Calculated properties

When SnGaCuAuLa (P4/nmm) (superlattice with 1/1 periodicity) is calculated with PET-OMat-S (machine-learned potential), the Hill shear modulus is 29.53 GPa, the polycrystalline Young's modulus (Hill) is 78.69 GPa, the elastic tensor component C11 is 110.9 GPa, the elastic tensor component C12 is 45.64 GPa, the elastic tensor component C13 is 71.31 GPa and the elastic tensor component C33 is 112.7 GPa.
When CuSrP (P-6m2) is calculated with HSE12, the Hill shear modulus is 48.66 GPa, the polycrystalline Young's modulus (Hill) is 117.9 GPa, the elastic tensor component C11 is 162.7 GPa, the elastic tensor component C12 is 39.76 GPa, the elastic tensor component C13 is 23.27 GPa and the elastic tensor component C33 is 124.2 GPa.
We ran MACE-MPA-0 (machine-learned potential) on Ir4Ti4LuGd (P4/nmm) (superlattice with 2/2 periodicity) and found that its Hill shear modulus is 32.69 GPa, its polycrystalline Young's modulus (Hill) is 90.72 GPa, its Voigt-Reuss-Hill Poisson ratio ν_VRH is 0.388, its polycrystalline longitudinal elastic wave velocity vl is 4.006 km s⁻¹, its shear sound speed (polycrystalline) is 1.717 km s⁻¹ and its ΘD (elastic) is 215.1 K.
When V4Mo (I4/m) is calculated with MACE-MPA-0 (machine-learned potential), the Hill shear modulus is 41.37 GPa, the polycrystalline Young's modulus (Hill) is 116.2 GPa, the elastic tensor component C11 is 279.5 GPa, the elastic tensor component C12 is 188.7 GPa, the elastic tensor component C13 is 139.7 GPa and the elastic tensor component C33 is 322.8 GPa.